{"formula": "HoFeC2", "sg": "Amm2", "xc": "r2SCAN", "ρλ along the worst axis [×10⁻¹⁶ Ω m²]": 26.9}
{"formula": "TbVB4", "sg": "Pbam", "xc": "r2SCAN", "ρλ along the worst axis [×10⁻¹⁶ Ω m²]": 67.0}
{"formula": "BaPd4SbAs2", "sg": "P4/mmm", "xc": "r2SCAN", "ρλ along the worst axis [×10⁻¹⁶ Ω m²]": 22.4}
{"formula": "NbNi3Si2", "sg": "C2/m", "xc": "r2SCAN", "ρλ along the worst axis [×10⁻¹⁶ Ω m²]": 30.4}